| formula | system | theory | remark | result |
|---|---|---|---|---|
| amorphous SiO2 with 4.1 OH/nm² | reaction [C4H12NSi]* + Mo(cht)(CO)3 → [C4H12NSi]Mo(cht)(CO)2* + CO (Mo(cht)(CO)3 = tricarbonyl(cycloheptatriene)molybdenum) at a full inhibitor layer of bis(dimethylamino)dimethylsilane (bound by SiMe2(NMe2)2 + H* → SiC4H12N* + C2H7N; 2.1 per nm²), 1.45 nm² slab cell, gas phase at 10 Pa | transition-state theory on ωB97M-V//r²SCAN+rVV10 | not checked against measurements; from a constrained structure, not a true saddle; one patch of a glass that a learned potential made; the reference layer relaxed to a lower form; the slab has a lower form; with estimated vibrations | Arrhenius activation energy for reaction from the adsorbed state (250 °C) 1.23 eV; log10 of the rate constant from the adsorbed state in s⁻¹ at 250 °C 0.7; log10 of the reverse rate constant in s⁻¹ at 250 °C 9.9; log10 of the reaction probability at 250 °C -9.4 |
| clean TiN (100) facet | reaction [C2H3O2]* + Mo(C6H6)2 → [C2H3O2]Mo(C6H6)* + C6H6 at a full inhibitor layer of acetic acid (bound by AcOH → C2H3O2* + ½ H2; 5.6 per nm²), 1.78 nm² slab cell, gas phase at 10 Pa | transition-state theory on rev-vdW-DF2//r²SCAN+rVV10 | not checked against measurements; from a constrained structure, not a true saddle; with estimated vibrations | Arrhenius activation energy for reaction from the adsorbed state (250 °C) 3.76 eV; log10 of the rate constant from the adsorbed state in s⁻¹ at 250 °C -23.5; log10 of the reverse rate constant in s⁻¹ at 250 °C -3.8 |
| a-Si3N4 surface bearing 4.3 NH2 groups and 4.3 NH groups per nm² | reaction [C2H4S2]H* + MoCl5 → [C2H4S2]MoCl4* + HCl at a full inhibitor layer of 1,2-ethanedithiol (bound by ethanedithiol + NH2* → C2H5S2* + NH3; 3.4 per nm²), less one molecule per cell,, 1.16 nm² slab cell, gas phase at 10 Pa | transition-state theory on HSE06-D3(BJ)//r²SCAN+rVV10 | not checked against measurements; its edge-sharing tetrahedra may be unusually reactive; one patch of a glass that a learned potential made; the reference layer relaxed to a lower form; the slab has a lower form; with estimated vibrations | Arrhenius activation energy for reaction from the adsorbed state (400 °C) 0.84 eV; log10 of the rate constant from the adsorbed state in s⁻¹ at 400 °C 6.9; log10 of the reverse rate constant in s⁻¹ at 400 °C 8.9; log10 of the reaction probability at 400 °C -0.6 |
| clean (110) surface of tungsten | reaction MoOCl4 → MoOCl3* + Cl* at a full inhibitor layer of trimethoxy(propyl)silane (bound by Si(nPr)(OMe)3 → SiC5H13O2* + CH2O* + ½ H2; 2.0 per nm²), 1.48 nm² slab cell, gas phase at 10 Pa | transition-state theory on rev-vdW-DF2//r²SCAN+rVV10 | not checked against measurements; each molecule is taken to wait as the bound ion; the adsorbed precursor is ionized, so this holds only at about one per cell; the inhibitors move aside, over an unknown barrier; with estimated vibrations | Arrhenius activation energy for reaction from the adsorbed state (400 °C) 0.54 eV; log10 of the rate constant from the adsorbed state in s⁻¹ at 400 °C 7.8; log10 of the forward turnover frequency in s⁻¹ at 400 °C, neglecting the reverse reaction 4.1 |
| bare Cu(111) | reaction Hf(NMe2)4 → C8H23HfN4* + H* (by C-H scission; Hf(NMe2)4 = tetrakis(dimethylamido)hafnium) at a full inhibitor layer of HCOOH (bound by HCOOH → CHO2* + ½ H2; 6.7 per nm²), less one molecule per cell,, 1.48 nm² cell, gas at 10 Pa | transition-state theory on optB88-vdW//r²SCAN+rVV10 | not checked against measurements; an unconfirmed saddle; the inhibitors move aside, over an unknown barrier; with estimated vibrations | Arrhenius activation energy for reaction from the adsorbed state (250 °C) 0.39 eV; log10 of the rate constant from the adsorbed state in s⁻¹ at 250 °C 9.4; log10 of the reverse rate constant in s⁻¹ at 250 °C 7.4; log10 of the reaction probability at 250 °C 0.0 |
| amorphous Ta2O5 with 4.7 OH/nm² | reaction [C2H5O]* + Ru(tmm)(CO)3 → [C2H5O]Ru(tmm)(CO)2* + CO (Ru(tmm)(CO)3 = tricarbonyl(trimethylenemethane)ruthenium) at a full inhibitor layer of ethanol (bound by EtOH + OH* → C2H5O* + H2O; 4.7 per nm²), 1.27 nm² slab cell, gas phase at 10 Pa | transition-state theory on HSE06-D3(BJ)//r²SCAN+rVV10 | not checked against measurements; from a constrained structure, not a true saddle; one patch of a glass that a learned potential made; the slab has a lower form; the true top may be higher; with estimated vibrations | Arrhenius activation energy for reaction from the adsorbed state (250 °C) 2.23 eV; log10 of the rate constant from the adsorbed state in s⁻¹ at 250 °C -8.7; log10 of the reaction probability at 250 °C -22.1 |
| bare Ru(0001) | reaction Hf(NMe2)4 → C8H23HfN4* + H* (by C-H scission; Hf(NMe2)4 = tetrakis(dimethylamido)hafnium) at a full inhibitor layer of acetic acid (bound by AcOH → C2H3O2* + ½ H2; 7.6 per nm²), 1.57 nm² cell, gas at 10 Pa | transition-state theory on rev-vdW-DF2//r²SCAN+rVV10 | not checked against measurements; a higher saddle may lie on the way; the inhibitors move aside, over an unknown barrier; with estimated vibrations | Arrhenius activation energy for reaction from the adsorbed state (250 °C) 2.80 eV; log10 of the rate constant from the adsorbed state in s⁻¹ at 250 °C -18.3; log10 of the reaction probability at 250 °C -33.8 |
| hydroxylated monoclinic ZrO2(-111), with 4.5 bridging OH per nm² | reaction Mo(CO)6 → Mo(CO)5* + CO, 1.33 nm² cell, gas at 10 Pa | transition-state theory on optB88-vdW//r²SCAN+rVV10 | r2SCAN+rVV10 missed its lab check on sticking probabilities | Arrhenius activation energy for reaction from the adsorbed state (250 °C) 1.00 eV; log10 of the rate constant from the adsorbed state in s⁻¹ at 250 °C 3.0; log10 of the reverse rate constant in s⁻¹ at 250 °C 7.0; log10 of the reaction probability at 250 °C -8.1 |
| clean (110) surface of molybdenum | reaction [C5H13O2Si]* + Mo(CO)6 → [C5H13O2Si]Mo(CO)5* + CO at a full inhibitor layer of trimethoxy(propyl)silane (bound by Si(nPr)(OMe)3 → SiC5H13O2* + CH2O* + ½ H2; 2.0 per nm²), 1.54 nm² slab cell, gas phase at 10 Pa | transition-state theory on optB88-vdW//r²SCAN+rVV10 | not checked against measurements; from a constrained structure, not a true saddle; the top may be a constrained point on the way into the layer; with estimated vibrations | Arrhenius activation energy for reaction from the adsorbed state (250 °C) 0.94 eV; log10 of the rate constant from the adsorbed state in s⁻¹ at 250 °C 1.8; log10 of the reverse rate constant in s⁻¹ at 250 °C 0.6; log10 of the reaction probability at 250 °C -9.5 |
| amorphous HfO2 with 6.7 OH/nm² | reaction Ru(tmm)(CO)3 → Ru(tmm)(CO)2* + CO (Ru(tmm)(CO)3 = tricarbonyl(trimethylenemethane)ruthenium), 1.19 nm² slab cell, gas phase at 10 Pa | transition-state theory on rev-vdW-DF2//r²SCAN+rVV10 | this method missed its lab check on sticking probabilities; one patch of a glass that a learned potential made; with estimated vibrations | Arrhenius activation energy for reaction from the adsorbed state (250 °C) 1.56 eV; log10 of the rate constant from the adsorbed state in s⁻¹ at 250 °C -2.3; log10 of the reverse rate constant in s⁻¹ at 250 °C 9.3; log10 of the reaction probability at 250 °C -13.8 |
| disordered RuO2 layer on Ru(0001), with 3.8 OH per nm² (a model of ruthenium's native oxide) | reaction O-H* + HfCl4 → O-HfCl3* + HCl at a full inhibitor layer of acetylacetone (enol) (bound by Hacac + OH* → C5H7O2* + H2O; 2.5 per nm²), 1.57 nm² cell, gas at 10 Pa | transition-state theory on rev-vdW-DF2//r²SCAN+rVV10 | not checked against measurements; from a constrained structure, not a true saddle; its electronic state is in doubt; one patch of a glass that a learned potential made; the true top may be higher; with estimated vibrations | Arrhenius activation energy for reaction from the adsorbed state (250 °C) 0.63 eV; log10 of the rate constant from the adsorbed state in s⁻¹ at 250 °C 7.1; log10 of the reaction probability at 250 °C 0.0 |
| amorphous TiO2 with 4.1 OH per nm² | reaction O-H* + MoCl5 → O-MoCl4* + HCl at a full inhibitor layer of trimethoxy(propyl)silane (bound by Si(nPr)(OMe)3 + H* → SiC5H13O2* + CH4O; 2.0 per nm²), less one molecule per cell,, 1.46 nm² cell, gas at 10 Pa | transition-state theory on r²SCAN+rVV10 | not checked against measurements; one patch of a glass that a learned potential made; with estimated vibrations | Arrhenius activation energy for reaction from the adsorbed state (400 °C) 1.11 eV; base-10 logarithm of the Arrhenius A factor for reaction from the adsorbed precursor state in s⁻¹ at 400 °C 13.2; log10 of the rate constant from the adsorbed state in s⁻¹ at 400 °C 4.9; log10 of the reverse rate constant in s⁻¹ at 400 °C 8.3; log10 of the reaction probability at 400 °C -2.1 |
| bare C54-TiSi2(001) | reaction Hacac → acac* + H* (by O-H scission; Hacac = acetylacetone (enol)), 1.57 nm² cell, gas at 10 Pa | transition-state theory on r²SCAN+rVV10 | this method missed its lab check on sticking probabilities; other bonds change too; the slab has a lower form | Arrhenius activation energy for reaction from the adsorbed state (250 °C) 0.72 eV; base-10 logarithm of the Arrhenius A factor for reaction from the adsorbed precursor state in s⁻¹ at 250 °C 12.0; log10 of the rate constant from the adsorbed state in s⁻¹ at 250 °C 5.1; log10 of the reverse rate constant in s⁻¹ at 250 °C -0.1; log10 of the reaction probability at 250 °C 0.0 |
| amorphous Al2O3 with 7.2 OH per nm² | reaction O-H* + MoCl5 → O-MoCl4* + HCl at a full inhibitor layer of acetic acid (bound by AcOH + OH* → C2H3O2* + H2O; 5.4 per nm²), 1.11 nm² cell, gas at 10 Pa | transition-state theory on HSE06-D3(BJ)//r²SCAN+rVV10 | not checked against measurements; a higher saddle may lie on the way; a surface atom is drawn up, over an unknown barrier; an unconfirmed saddle; one patch of a glass that a learned potential made; other bonds change too; the reference layer relaxed to a lower form; the slab has a lower form; with estimated vibrations | Arrhenius activation energy for reaction from the adsorbed state (400 °C) 2.82 eV; log10 of the rate constant from the adsorbed state in s⁻¹ at 400 °C -7.9; log10 of the reaction probability at 400 °C -18.9 |
| clean NiAl (110) facet | reaction MoO2Cl2 → MoO2Cl* + Cl*, 0.92 nm² slab cell, gas phase at 10 Pa | transition-state theory on optB88-vdW//r²SCAN+rVV10 | r2SCAN+rVV10 missed its lab check on sticking probabilities; a higher saddle may lie on the way; a structure isn't fully relaxed | Arrhenius activation energy for reaction from the adsorbed state (250 °C) 0.21 eV; log10 of the rate constant from the adsorbed state in s⁻¹ at 250 °C 11.0; log10 of the forward turnover frequency in s⁻¹ at 250 °C, neglecting the reverse reaction 4.2 |
| Si(100)-(2×1), with one H on each dimer atom | reaction Si-H* + GeCl4 → Si-Cl* + GeHCl3, 1.18 nm² cell, gas at 10 Pa | transition-state theory on rev-vdW-DF2//r²SCAN+rVV10 | this method missed its lab check on sticking probabilities | Arrhenius activation energy for reaction from the adsorbed state (250 °C) 1.19 eV; log10 of the rate constant from the adsorbed state in s⁻¹ at 250 °C 1.0; log10 of the reverse rate constant in s⁻¹ at 250 °C -2.6; log10 of the reaction probability at 250 °C -12.8 |